Computed values

Crystal, Space group, Functional, Result
Tl4F3Br, Pmmm, DFT (LDA), electron band mass 0.36 mₑ
Ni1 Sc3 Zn2, P-3m1, PET-OMat-S (machine-learned potential), E_f -0.4 eV/atom